Computed values

TaIr3 (110)/HfGeTe4 (010) was studied in r2SCAN+rVV10 with HSE06 band edges (remark: this method failed a lab check: a barrier's change between two metals on one substrate), where its ΦBn equals 0.330 eV and its ΦBp equals 0.322 eV.
the KNbO3/Ba0.5Sr0.5Hf0.25Ti0.75O3 heterojunction, strained to SrTiO3 (001) was studied in a dielectric-dependent hybrid with spin–orbit coupling (remark: this method failed a lab check: barrier for electrons), where its conduction band offset of the second layer with respect to the first layer equals 0.768 eV.